Simulation summary

HSE06 on r²SCAN geometries gives an In atom (bonded to 5 O at 2.08 to 2.19 Å) (the higher in coupling of 2 such) in a-In–Ga–Zn–O with cation ratio In:Ga:Zn = 5:1:6 (defect-free, quenched sample 6) (remark: such values missed their lab check, which had only other elements; a learned potential made the glass) an indium-115 quadrupolar coupling C_Q of 185 MHz. DFT-HSE06 gives a substitutional Si impurity at the Al site neighboring a vacant Al site (SiAl–VAl) in zinc-blende AlAs in No. 216 (in its lowest form at each charge) (remark: not checked against measurements) a ΔE^f (q = -1, EF = Ev, hydrostatic, ΔV/V0 = -1.5%) of -118 meV, a ΔE^f (q = -1, EF = Ev, hydrostatic, ΔV/V0 = +1.5%) of 95 meV, a formation energy shift for q = -1 at EF = EV under +2% in-plane biaxial strain on (001), energetically preferred orientation of -52 meV, a change in defect formation energy at -1% strain under uniaxial stress along [110] for charge state -1, most favorable orientation, Fermi level at the VBM of -134 meV and a change in defect formation energy at +1% strain under uniaxial stress along [110] for charge state -1, most favorable orientation, Fermi level at the VBM of -27 meV. RPBE gives a lone Co adatom on two epitaxial Ni monolayers strained to the in-plane lattice of the underlying Ru(0001) (remark: not checked against measurements; it may sink or react before it hops; it's partly embedded in the top layer; the added element's arrangement is assumed) an Ea for hopping along the fast-diffusion direction of 0.253 eV. RPBE//rev-vdW-DF2 gives adsorbed CH3CH(CH3)N → adsorbed CH3C(CH3)N + adsorbed H on θ-CuAl2(101) with Al/Cu termination (remark: not checked against measurements) an energy of reaction with all species adsorbed separately of 0.33 eV. DD-PBE0 on HSE06 geometries gives a vacant Al site neighboring interstitial H (Va(Al)–H(i)) in theta-Al2O3 (charge -1, spin 1/2, on the Al site with 4 O at a mean 1.77 Å, about Cs symmetry, nucleus: H with 1 O at 0.97 Å, part of the defect, 6.23 Å from the atom with the most spin) an isotropic component of the ¹H hyperfine tensor of 0.00 MHz, an electron–nuclear dipolar coupling A_dip of ¹H (A∥ = A_iso + 2A_dip) of 0.29 MHz and a spin-up minus spin-down electron count in the atom's Voronoi cell of 0.000 electrons. DFT-r2SCAN predicts that a Ga atom (bonded to 4 O at 1.81 to 1.89 Å) in a-In–Ga–Zn–O with cation ratio In:Ga:Zn = 1:4:1 (defect-free, quenched sample 4) (remark: such values missed their lab check; a learned potential made the glass) has a C_Q(⁷¹Ga) of 18.2 MHz and an EFG asymmetry parameter η of 0.40. rev-vdW-DF2 gives BHF* → BH* + F* on Ir(100) (remark: this method missed its lab check) an Ea from the adsorbed reactant of 0.72 eV. r²SCAN+rVV10 predicts that the reaction Si-O + HBr → Si-Br + H-O of one molecule with one Si-O bond in methylated silica glass (SiCOH) with three Si atoms per methyl group (simulation cell Si30C10O55H30) (at one 1.62 Å bond picked as typical, with the attacked Si bonded to 4 O, and the leaving O to 2 Si at an angle of 137° to the bond, in the product) (remark: the glass is a bond-switching model; the attacked bond doesn't fully break) has a distance between the attacked Si and the leaving O of 1.93 Å, a r(Si_attacked–Br_molecule) of 2.32 Å, an interatomic distance between the reacting molecule's Br and the migrating H of 3.69 Å and an interatomic distance between the departing O and the migrating H of 1.00 Å. DFT-HSE06 predicts that a substitutional Sn impurity at the Ga site neighboring a vacant Zn site (SnGa–VZn) in InGaZnO4 in No. 10 (with its cations ordered, net spin 1 μB at charge +2 and 0 μB at charge +1) (remark: one charge is never the lowest (negative U); such values missed their lab check) has a Franck–Condon shift dFC in charge state +2, from the geometry of charge state +1 of 1.30 eV, a HR factor, q = +2, starting at the q = +1 geometry of 36, an accepting-mode phonon energy ħΩ for charge state +2, along the +2/+1 configuration coordinate of 32 meV, a Franck–Condon shift dFC in charge state +1, from the geometry of charge state +2 of 1.57 eV, a HR factor, q = +1, starting at the q = +2 geometry of 42 and an accepting-mode phonon energy ħΩ for charge state +1, along the +2/+1 configuration coordinate of 34 meV. DFT-PBEsol gives CoAl in No. 221 (under a constant hydrostatic pressure of 8 GPa, in tension along [111], other stresses relaxed, stress and strain counted from the hydrostatic state) (remark: not checked against measurements) a theoretical tensile strength, taken at the first true-stress peak of 34.9 GPa and an engineering strain at the peak of the tensile stress–strain curve of 25 %. DFT-r2SCAN predicts that an In atom (bonded to 6 O; 2.99 Å from the defect) at interstitial H (charge +1; as a hydroxyl; nearest metals In at 2.4 Å, In at 2.6 Å, In at 2.7 Å, In at 2.9 Å and In at 3.0 Å) in In2O3 (amorphous) (remark: not checked against measurements; a learned potential made the glass; without the cell's charged background, about 0.2 eV higher per unit of positive charge; with the core hole its sign may differ) has an initial-state ΔBE(In 1s) vs. the In mean in the defect-free film of -0.21 eV and an initial-state In 1s core-level shift (CLS) from the same atom's binding energy in the pristine structure of 0.06 eV. PBEsol ΔSCF on HSE06 geometries gives an In atom (bonded to 3 O at 2.04 to 2.13 Å and 1 N at 2.31 Å; bonded to the added N; 5.9 Å into the amorphous InGa3Zn2O8 from the other interface) at an O vacancy with added N (charge +1; 6.7 Å into the amorphous InGa3Zn2O8 from the interface) in a stack of amorphous InGa3Zn2O8 capped with amorphous HfO2 (remark: atoms' shifts narrowly missed their lab check; one small model of the interface; includes a wider rearrangement of the stack) an In 3d chemical shift from the average binding energy in the bulk-like region of the amorphous InGa3Zn2O8 in the absence of the defect of 0.24 eV, an initial-state contribution to the In 3d core-level shift relative to the mean line position inside defect-free amorphous InGa3Zn2O8 of 0.36 eV and a final-state term in ΔEB(In 3d), taking the interior mean of the defect-free amorphous InGa3Zn2O8 as zero of -0.12 eV. DFT-HSE06 predicts that an added F atom (bonded to 2 Ga at 1.90 to 1.95 Å with an angle of 142°; 0.4 Å into the GaN from the interface at the Ga face (0001) of GaN) at an N vacancy with added F (charge 0; 0.4 Å into the GaN from the interface at the Ga face (0001) of GaN) in a stack of Al2O3 on GaN(0001) (remark: one small model of the interface; the glass has partly ordered) has a ground-state F partial charge from intrinsic atomic orbitals of -0.45 e. harmonic transition-state theory on RPBE//rev-vdW-DF2 predicts that the reaction Al(C2H5)3* → Al(C2H5)2* + C2H5* on Al/Ir-terminated IrAl(110) precovered with 2.9 PF3 per nm² (1.02 nm² cell) (remark: the barrier may be far too high, as the path may not begin at the reactant's lowest pose; the saddle has no imaginary mode on a rigid slab; may be too fast, as any rise to the separated fragments isn't counted) has a common logarithm of the reaction probability per surface collision from the gas phase at 300 °C, layer blocking not included of -20.5. PBEsol on rescaled r²SCAN geometries predicts that a free-standing 0.97 nm diameter [2-1-10] nanowire of Re in P63/mmc (14 atoms per repeat) has a density of states at the Fermi level of 0.865 states/(eV atom). DFT-HSE06 predicts that a substitutional Mg impurity at the Al site neighboring a substitutional Y impurity at the Al site (MgAl–YAl) in wurtzite AlN (charge +1, spin 1, about C1 symmetry, nucleus: Al with 4 N at 1.86 to 1.90 Å, 3.31 Å from the atom with the most spin) has a quadrupole coupling constant CQ(²⁷Al) of 5.17 MHz, an EFG asymmetry parameter η of 0.86, a spin-up minus spin-down electron count in the atom's Voronoi cell of -0.006 electrons, a local s-channel spin population (PAW-sphere projection) of -0.003 electrons, a PAW-sphere p spin population of the atom of -0.005 electrons and an atomic d spin population ρd (PAW sphere) of 0.004 electrons. DFT-HSE06 gives a substitutional Pt impurity at the Sn site (PtSn) in rutile SnO2 (charge +1, spin 1/2, about D2h symmetry, nucleus: Sn with 6 O at 2.06 to 2.07 Å, 4.77 Å from the atom with the most spin, mean of 4 alike) (remark: the isotropic part lacks core polarization) a Fermi contact term of the ¹¹⁹Sn hyperfine interaction of 2.31 MHz and an axial component b of the tin-119 hyperfine tensor (A∥ = A_iso + 2b) of -0.31 MHz. ωB97M-V/C-PCM//B3LYP-D4 predicts that the breaking of the Hf-O bond by HCl(aq) in hafnium silicate modeled as the cluster HfF3-OSi(OH)3 (3 further explicit waters, etchant at 1 mol/L, its parts already together, a path on which the metal first binds the new group) (remark: this method missed its lab check; the metal has fewer neighbors than in many solids, so may react far more easily than its film; the metal may hold too few waters; ωB97M-V's barriers on metals are below measured ones; forms with a further bridge, which can be much lower, were left out) has an overall free-energy barrier ΔG‡ (25 °C, largest climb from the reactants or any earlier minimum) of 43.2 kJ/mol and a log₁₀(k_TST/s⁻¹) per bond (25 °C, [preassociated etchant] = 1 M) of 5.2. DD-r²SCAN gives a substitutional P impurity at the Si site (PSi) in ZrSiO4 in No. 141 (net spin 1 μB at charge 0 and 0 μB at charge -1, in a metastable form at charge 0) (remark: one charge is never the lowest (negative U); it has rearranged away from the named sites; a lower electronic state was found; such values missed their lab check) a vertical optical transition energy for electron ionization at q = -1 of 5.25 eV and a photon energy of vertical emission on hole capture at charge -1, if radiative of 2.43 eV. DFT (LDA) predicts that barium-doped Hf0.5Zr0.5O2, antipolar orthorhombic phase (Pbca), 3.12% of cation sites doped, 1.56% of oxygen sites vacant as compensation (clamped to the polar phase's (111) plane at +3% biaxial strain, in its own lowest orientation, one quasi-random Zr16Hf15BaO63 cell) (remark: not checked against measurements) has a relative energy with respect to the ferroelectric Pca2_1 film of 1.4 meV per formula unit. r²SCAN+rVV10 predicts that a loss peak (mostly the O-H stretch of hydrogen-bonded OH bonded to Si) in the infrared difference spectrum (after less before, reacting groups only, field normal to the surface, 20 cm-1 line width) of the step O-HfCl2(OH)* + H2O → O-HfCl(OH)2* + HCl (earlier: HfCl4 binds at O-H and loses Cl as HCl, then H2O replaces the grafted group's Cl with OH, releasing HCl) on α-cristobalite SiO2(101) surface with 4.9 single silanol groups per nm² (1.6 nm² cell) (remark: such values missed their lab check in r2SCAN+rVV10; the product may have lower forms) has a harmonic vibrational frequency of 3408 cm⁻¹. r²SCAN+rVV10 on rev-vdW-DF2 geometries gives an ordered monolayer of the carboxylic acid C7HF5O2 (R-COOH → RCOO* + H*, R = pentafluorophenyl, H* on a surface anion) on clean (101) facet of anatase-phase TiO2 (3.45 molecules per nm², 2 per cell) (remark: not checked against measurements) a per-molecule reaction energy ΔEr (from the uncoated surface and gaseous reactant, ΔEr < 0 favorable) of -1.99 eV. RPBE ΔSCF on r²SCAN+rVV10 geometries predicts that an N atom (bonded to O, and to 3 Al of the surface) of intact adsorbed NO on bare Al(111) slab (coverage 0.91 per nm²) (remark: not checked against measurements; at best metastable, as a reacted form is lower) has an EB(N 1s) + Φ(adsorbate-free surface) − EB(N 1s of N bonded to 3 H in gas-phase NH3) of -4.00 eV. DD-PBE0 on HSE06 geometries gives P on Ge's site next to interstitial O in zinc-blende SiGe in F-43m (an ordered alloy, charge 0, spin 1/2, about Cs symmetry, nucleus: Si with 4 Ge at 2.40 to 2.41 Å, 5.98 Å from the atom with the most spin, mean of 2 alike) (remark: this charge is never the stable one; probably depends on the cell's size; sensitive to the k-mesh; the isotropic part lacks core polarization) a ²⁹Si a_iso of -26.5 MHz and a ²⁹Si anisotropic hyperfine parameter b (with A∥ = a + 2b) of -1.04 MHz. DFT-HSE06 gives an added P atom (bonded to 3 C at 1.80 Å; 0.8 Å into the 4H-SiC from the interface at the Si face (0001) of 4H-SiC) at a C dangling bond (backed by three C, a C on a Si site of the top layer) with P in place of the C (charge +1; spin moment 1 μB; 0.8 Å into the 4H-SiC from the interface at the Si face (0001) of 4H-SiC) in a stack of SiO2 on the polar faces of 4H-SiC (model 4) (remark: one small model of the interface) a ground-state P partial charge from intrinsic atomic orbitals of 1.02 e. transition-state theory with Eckart tunneling on CCSD(T)//ωB97X-D3(BJ) gives the gas-phase protolysis SiF4 + H2O2 → SiF3OOH + HF (remark: the same calculation in ωB97M-V missed its lab check on rates) a log10 rate constant (cm3 molecule-1 s-1, 100 °C, high-P limit) of -31.5, a log10 rate constant (cm3 molecule-1 s-1, 200 °C, high-P limit) of -27.7, a log10 rate constant (cm3 molecule-1 s-1, 300 °C, high-P limit) of -25.2 and a log10 rate constant (cm3 molecule-1 s-1, 400 °C, high-P limit) of -23.4. DFT-r2SCAN gives an extra Cr atom in amorphous Si3N4 (charge +3, Fermi level at mid-gap, mean over cells' lowest sites) (remark: not checked against measurements; a learned potential made the glass; the guest binds to a flaw of the glass in some cells; the glass settled further in some cells) a solution energy relative to bulk Cr of 2.39 eV and a solution energy relative to a free chromium atom of -1.10 eV. DFT-HSE06 gives a substitutional Ti impurity at the Hf site neighboring a substitutional Y impurity at the Zr site (TiHf–YZr) in ordered Hf0.5Zr0.5O2 in No. 7 (polar orthorhombic phase, Hf and Zr in alternate (001) planes, charge 0, spin 1/2, about C1 symmetry, nucleus: Ti with 7 O at 1.93 to 2.29 Å, part of the defect, 2.03 Å from the atom with the most spin) (remark: not checked against measurements; a lower, rearranged state exists) a ⁴⁷Ti QCC of 34.2 MHz and an EFG asymmetry parameter η of 0.43. HSE06 on r²SCAN geometries gives an O atom (bonded to 1 In and 2 Ga; 3.01 Å from the defect) at an O vacancy (charge +2; the missing O was bonded to 1 In, 1 Ga and 1 Zn; nearest metals Zn at 2.3 Å, In at 2.4 Å, Ga at 2.6 Å, In at 3.0 Å and In at 3.2 Å) in a-In–Ga–Zn–O with cation ratio In:Ga:Zn = 2:3:1 (remark: such values missed their lab check; a learned potential made the glass; includes a lasting rearrangement of the glass) a ¹⁷O C_Q of 5.27 MHz. LAK on r²SCAN geometries gives an O atom (bonded to 3 Ga; 3.66 Å from the defect) at an O vacancy (charge 0; the missing O was bonded to 3 Ga; nearest metals Ga at 1.5 Å, Ga at 1.9 Å, Ga at 2.1 Å, Zn at 3.2 Å and Zn at 3.6 Å) in amorphous gallium-zinc oxide (1:1 Ga:Zn) (remark: such values missed their lab check; a learned potential made the glass; includes a lasting rearrangement of the glass) a ¹⁷O C_Q of 5.32 MHz. HSE06 on r²SCAN geometries predicts that an O atom (bonded to 1 In and 2 Zn at 1.87 to 1.99 Å) in amorphous In-Ga-Zn oxide (In:Ga:Zn = 1:2:1) (defect-free, quenched sample 8) (remark: such values missed their lab check; a learned potential made the glass) has a ¹⁷O C_Q of 5.93 MHz. harmonic transition-state theory on RPBE//rev-vdW-DF2 predicts that SiH3Cl* → SiH2Cl* + H* on Co/Si-terminated CoSi(100) with 3.2 Me-amd per nm² (1.56 nm² cell, Me-amd: N,N'-dimethylacetamidinate) (remark: the layer rearranges into a lower form than its reference; the layer has a lower arrangement that the search missed; the surface itself rearranges; the layer rearranges into a higher form than its reference, and a lower one may exist) has a log10 of the site-normalized backward rate constant in s⁻¹ at unit coverages, 300 °C of 7.3.